DFT-r2SCAN run on CuGaSeS (space group Cc), (110) surface, ending in Cu over Se and Cu and, on the other side, ending in Se over Ga finished: γ_avg = 0.50 J m⁻², mean tensile surface stress averaged over in-plane directions = 0.2 N/m
DFT-r2SCAN run on YRh4Ga2Al(0001) slab (space group R-3m), top layer Rh, then Ga and, on the other side, top layer Y, then Rh finished: γ_avg = 1.59 J m⁻², mean tensile surface stress averaged over in-plane directions = 3.2 N/m
DFT-r2SCAN run on YPd5As(100) slab (space group P4/mmm), top layer Pd3As, then YPd2 and, on the other side, top layer YPd2, then Pd3As finished: γ_avg = 1.47 J m⁻², mean tensile surface stress averaged over in-plane directions = 1.5 N/m
DFT-r2SCAN run on BeZnGe2As4(001) slab (space group I-4), top layer a half layer of ZnGe, then 2 As finished: γ_avg = 1.00 J m⁻², energy separation of unfilled surface states below the conduction-band bottom = 0.52 eV, mean tensile surface stress averaged over in-plane directions = 1.5 N/m
DFT-r2SCAN run on TaAs (space group I41md), (101) surface, ending in As over Ta finished: γ_avg = 2.38 J m⁻², mean tensile surface stress averaged over in-plane directions = 2.1 N/m
DFT-r2SCAN run on PtS(100) slab (space group P4_2/m), top layer Pt, then 2 S and, on the other side, top layer 2 S, then 3 Pt finished: γ_avg = 1.44 J m⁻², mean tensile surface stress averaged over in-plane directions = 0.4 N/m
DFT-r2SCAN run on Zr2TiPd4As4(100) slab (space group Pm), top layer a half layer of Ti, then Pd finished: γ_avg = 1.09 J m⁻², mean tensile surface stress averaged over in-plane directions = -0.7 N/m
DFT-r2SCAN run on hexagonal MnPtGa (space group P63/mmc), (0001) surface, ending in Mn over PtGa and, on the other side, ending in PtGa over Mn finished: γ_avg = 1.27 J m⁻², mean tensile surface stress averaged over in-plane directions = 1.4 N/m
DFT-r2SCAN run on GdTi6Sn4(10-11) slab (space group R-3m), top layer Gd, then TiSn and, on the other side, top layer TiSn, then Sn finished: γ_avg = 1.46 J m⁻², mean tensile surface stress averaged over in-plane directions = 1.3 N/m
DFT-r2SCAN run on Li2MgIr(100) slab (space group P-43m), top layer Li3Mg, then 2 Li and, on the other side, top layer 2 Li, then 2 Ir finished: γ_avg = 1.12 J m⁻², mean tensile surface stress averaged over in-plane directions = 1.1 N/m
DFT-r2SCAN run on AgTi4(PO4)6(100) slab (space group P-1), top layer AgO (out of AgO2), then O and, on the other side, top layer O (out of AgO2), then O finished: γ_avg = 0.67 J m⁻², mean tensile surface stress averaged over in-plane directions = 0.0 N/m
DFT-r2SCAN run on CeRhSi3 (space group I4mm), (001) surface, ending in Ce over Si and, on the other side, ending in Rh over 2 Si finished: γ_avg = 1.70 J m⁻², mean tensile surface stress averaged over in-plane directions = 0.8 N/m
DFT-r2SCAN run on B2 LaMg (space group Pm-3m), (100) surface, ending in La over Mg and, on the other side, ending in Mg over La finished: γ_avg = 0.89 J m⁻², mean tensile surface stress averaged over in-plane directions = 1.0 N/m
DFT-r2SCAN run on SrMgSi2(100) slab (space group Pnma), top layer Sr, then Si and, on the other side, top layer Mg, then Si finished: γ_avg = 0.89 J m⁻², mean tensile surface stress averaged over in-plane directions = 1.2 N/m
DFT-r2SCAN run on Na3AlH6 (space group P21/c), (001) surface, ending in H over 2 Na and, on the other side, ending in H over H and NaAl finished: γ_avg = 0.42 J m⁻², occupied surface-state energy relative to the VBM = 0.28 eV, mean tensile surface stress averaged over in-plane directions = 0.3 N/m